DFT-r2SCAN predicts that the Gd_Y defect in rhombohedral yttrium oxyfluoride (remark: this charge state isn't settled) has a distance from the Gd atom to its nearest neighbour, F (charge +2) of 2.17 Å, a displacement of the Gd atom from the lattice site (charge +2) of 0.22 Å, a distance from the Gd atom to its nearest neighbour, O (charge +1) of 2.27 Å and a displacement of the Gd atom from the lattice site (charge +1) of 0.01 Å.